With DFT-r2SCAN, we obtain for yttrium incorporated on the silicon sublattice (YSi) in zinc blende Si0.5Ge0.5 (ordered alloy, ground-state structure in each charge state) (remark: not checked against measurements) a relaxation volume (charge +1, Fermi level at the valence band top) of 14.3 Å³, a relaxation volume (charge +1, Fermi level at the conduction band bottom) of 11.5 Å³, a slope of the formation energy with tensile biaxial strain in the (001) plane (charge +1, Fermi level at the valence band top, minimum over orientations) of -164 meV/%, a slope of the formation energy with tensile biaxial strain in the (001) plane (charge +1, Fermi level at the valence band top, maximum over orientations) of -64 meV/%, a slope of the formation energy with tensile strain under uniaxial stress along [110] (charge +1, Fermi level at the valence band top, minimum over orientations) of -107 meV/% and a slope of the formation energy with tensile strain under uniaxial stress along [110] (charge +1, Fermi level at the valence band top, maximum over orientations) of -31 meV/%.

Calculations on the reaction Ni(tmeda)Cl2(g) + 5 SiH2I2(g) → NiSi2(s) + tmeda(g) + 1/2 SiCl4(g) + 5/2 SiI4(g) + 5 H2(g) (tmeda: tetramethylethylenediamine) with r2SCAN+rVV10//rev-vdW-DF2 (remark: this method missed its lab check, putting depositions too far uphill) yield an electronic reaction energy of -1.55 eV, a reaction free energy with each gas at 1 bar (200 °C) of -3.04 eV, a reaction free energy with each gas at 1 bar (300 °C) of -3.29 eV and a reaction free energy with each gas at 1 bar (400 °C) of -3.56 eV.

With HSE06 ΔSCF on r2SCAN+rVV10 geometries, we obtain for a Si atom (in Cl2Si; bonded to 2 Cl, and to O and Si of the surface) of reacted SiCl2 (inserted into a surface Si-O bond) on amorphous SiO2 with 4.1 OH per nm² (coverage 0.69 per nm²) (remark: not checked against measurements; one small patch, and a learned potential made the glass; the surface is metastable, as it has a lower form; other products may be lower) a core-level Si 2p3/2 binding-energy shift (relative to Si bonded to 2 Cl in gaseous SiCl2) of -0.86 eV.

With LAK on r2SCAN geometries, we obtain for an O atom (bonded to 2 In and 1 Ga at 1.79 to 2.24 Å) in a-In–Ga–Zn–O with cation ratio In:Ga:Zn = 2:1:2 (pristine, quenched model 3) (remark: such values missed their lab check; a learned potential made the glass) a quadrupole coupling C_Q of ¹⁷O of 4.03 MHz.

Calculations on the reaction Al(N(CH3)2)I* → AlI* + N(CH3)2* on Al-terminated Al3Ti(110) with harmonic transition-state theory on r2SCAN+rVV10//rev-vdW-DF2 (remark: the same calculation in rev-vdW-DF2 missed its lab check on barriers) yield a log10 of the forward rate constant in s⁻¹ (200 °C) of 2.2, a log10 of the forward rate constant in s⁻¹ (300 °C) of 4.1, a log10 of the forward rate constant in s⁻¹ (400 °C) of 5.5 and a log10 of the backward rate constant in s⁻¹ (300 °C, per site at unit coverages) of 8.1.

With rev-vdW-DF2, we obtain for Ta(N(CH3)2)(NH) adsorbed on N-terminated ε-TaN(10-11) a net Bader charge on the adsorbate of -0.45 e, a work function change on adsorption (one adsorbate per 1.12 nm²) of -0.87 eV and a highest harmonic wavenumber of the adsorbate of 3360 cm-1.

Calculations on GaN in the NaCl (B1) structure containing 33.3% zinc and 16.7% tantalum on the metal sites (fully relaxed, single Ga24Zn16Ta8N48 SQS) with DFT-r2SCAN (remark: the same calculation in r2SCAN+rVV10 missed its lab check) yield an energy relative to the wurtzite phase of 514.8 meV per formula unit.

Calculations on the removal of one surface atom as SiF2(g) on Cl-terminated Si(100)-(2×1), one Cl per dimer atom, after substituting F for 6.8 Cl per nm² (surface unit cell of 1.18 nm²) with r2SCAN+rVV10 (remark: not checked against measurements; an upper bound) yield a removal energy (at the easiest site found, with any ligands taken from the surface) of 4.92 eV.

Calculations on an In atom (bonded to 5 O; 3.57 Å from the defect) at interstitial H (charge +1; as a hydroxyl; nearest metals Zn at 2.6 Å, In at 2.6 Å, In at 2.7 Å, Ga at 3.4 Å and Ga at 3.4 Å) in a-InGaZnO4 model prepared by cooling at 270 K/ps with DFT-r2SCAN (remark: not checked against measurements; a learned potential made the glass; without the cell's charged background, about 0.2 eV higher per unit of positive charge; with the core hole its sign may differ) yield an initial-state In 1s binding-energy shift (relative to its element's mean in the defect-free film) of 0.45 eV and an initial-state In 1s binding-energy shift (relative to the same atom without the defect) of -0.05 eV.

With r2SCAN on r2SCAN+rVV10 geometries, we obtain for a surface Si atom (bonded to 3 Co and 2 Si, and to Cl and Ta of the adsorbate; level with the adsorbate-free surface's top heavy atom) beside reacted TaCl5 (split into Cl3Ta (on Co and Si), Cl (on Si) and Cl (on Co and Si)) on bare CoSi2(111), ending in a Si-Co-Si trilayer (coverage 0.91 per nm²) (remark: other products may be lower) a Bader charge of Si (ground state) of 0.74 e and a Bader charge of Si (with the core hole, counting its charge) of -0.15 e.

With optB86b-vdW, we obtain for an antiparallel bilayer of GaS on H-MoTe2 midway between AbA BaaB and AbA CbbC stacking (stacking sequence read from the bottom up, capital letters denote anions, lattice-matched by strain) (remark: not checked against measurements; sensitive to the choice of valence shells) an energy relative to AbA BaaB stacking of 19.77 meV per unit cell and an interlayer spacing between the facing atomic planes of 3.444 Å.

Calculations on oxygen vacancy (V_O) in the vicinity of the Al2O3/Al0.25Ga0.75N(0001) interface (1.1 Å into amorphous Al2O3 from interface 2 (N face, (000-1), of Al0.25Ga0.75N)) with TASK (remark: one site in one model; a nearby site is lower; a lower state of another sort isn't counted; the defect moves or rebonds away from this site; a lower structure may be missing; the same calculation in HSE06 missed its lab check) yield a transition level above valence band of Al0.25Ga0.75N (+2/0) of 1.00 eV.